Calculated properties

| formula | symmetry | case | theory | result |
|---|---|---|---|---|
| calcium lanthanum titanium oxide (CaLa2TiO6) | R-3, #148 | - | r2SCAN meta-GGA | lowest optical phonon at the zone centre (negative if imaginary) 51.33 cm⁻¹ |
| Ga3AlSb2P2 | Cmm2, #35 | - | DFT (PBEsol) | lowest optical phonon at the zone centre (negative if imaginary) 61.69 cm⁻¹; mean lattice thermal conductivity at 300 K 18.72 W/(m K); mean lattice thermal conductivity at 300 K with a single isotope of each element 19.16 W/(m K) |
| Ta-Fe-Pt-Pd compound TaFePtPd | I-4m2, #119 | ε_biax = +1% in the (001) plane | r2SCAN meta-GGA | lowest optical phonon at the zone centre (negative if imaginary) 116.8 cm⁻¹ |
| ThSi2-type YSi2 | I41/amd, #141 | +1.5% axial strain in the [100] direction | DFT (PBEsol) | lowest optical phonon at the zone centre (negative if imaginary) 99.16 cm⁻¹ |
| yttrium zinc germanide (YZn2Ge) | P4/mmm, #123 | ε_biax = +2.4% in the (001) plane | r2SCAN meta-GGA | lowest optical phonon at the zone centre (negative if imaginary) 34.33 cm⁻¹ |
| PF5 | P63/mmc, #194 | - | r²SCAN+D3(BJ) | lowest optical phonon at the zone centre (negative if imaginary) 41.98 cm⁻¹ |
| Mg-Pt-Cu-Ga compound MgPtCuGa | F-43m, #216 | - | optPBE-vdW | lowest optical phonon at the zone centre (negative if imaginary) 87.41 cm⁻¹ |
| Mg2Pb3S3Se2 | R-3m, #166 | ε_biax = +2% in the (10-10) plane | HSE06 hybrid DFT | lowest optical phonon at the zone centre (negative if imaginary) 28.18 cm⁻¹ |
| beryllium cadmium telluride (BeCd2Te3) | P3m1, #156 | ε_biax = -2.4% in the (0001) plane | DFT (PBEsol) | lowest optical phonon at the zone centre (negative if imaginary) 19.43 cm⁻¹ |
| KLaAg2I6 | R3 | - | DFT (PBEsol) | lowest optical phonon at the zone centre (negative if imaginary) 20.64 cm⁻¹; mean electronic relative permittivity 5.242; long-wavelength refractive index (mean over directions) 2.290; birefringence (extraordinary less ordinary index) -0.005 |
| Al-Ti compound AlTi5 | P-6m2, #187 | external pressure of 10 GPa | MACE-MPA-0 (machine-learned potential) | lowest optical phonon at the zone centre (negative if imaginary) 69.55 cm⁻¹ |
| potassium nickel chloride (K2NiCl4) | P4/mmm, #123 | - | PET-OMAD-S (machine-learned potential) | lowest optical phonon at the zone centre (negative if imaginary) 72.68 cm⁻¹ |